PBEsol gives Bi substituting for Sn in PbSnSSe (R3m) (1 in 7) a lattice parameter a of 4.184 Å, a c of 20.67 Å, an average distance from the impurity site to the 6 nearest atoms of 2.904 Å and a relative change in mean atomic volume of 0.432 %.
PBE gives a two-dimensional crystal of WTe₂ a lattice parameter a of 3.490 Å, a cell length b of 6.312 Å and a z_max − z_min of the atomic positions of 4.179 Å.